compound & symmetry & system & functional & remark & result & expt. \\
\hline
SnSi7C8 & P3m1, trigonal & - & PBEsol+D3(BJ) & - & directionally averaged hole effective mass (harmonic mean) 0.595 m_0 & - \\
SrBi3 & Pm-3m & - & DFT-PBEsol & doubtful & D_calc 9.566 g/cc & - \\
CaF2-type cobalt disilicide & - & - & PET-MAD-S 1.6 (machine-learned potential) & - & compression modulus 165 GPa & CoSi2 (Fm-3m): bulk modulus 158 GPa (298 K, 660 A film on Si(100), from fitted C11 and C12, Brillouin scattering) \\
Li3AuBr4 & I4/mmm, tetragonal & - & PET-MAD-S 1.6 (machine-learned potential) & - & V/N 22.1 Å³/atom & - \\
Ni4N & R-3m & - & SevenNet-0 (machine-learned potential) & - & Debye temperature (elastic) 401.1 K & - \\
rhombohedral KO3I & - & - & DFT-PBE & - & directionally averaged hole effective mass (harmonic mean) 0.664 m_0 & - \\
In2Ga3AlN6 & Pm & +0.75% biaxial strain in the (001) plane & DFT-PBE & - & E_strained − E_unstrained 1.335 meV per atom; mean in-plane normal stress in the tension-positive convention 2.330 GPa & - \\
In3B5N8 & P3m1, trigonal & - & r2SCAN+SOC & doubtful: it includes the strain energy of another functional's geometry & enthalpy of formation 0.15 eV per atom & - \\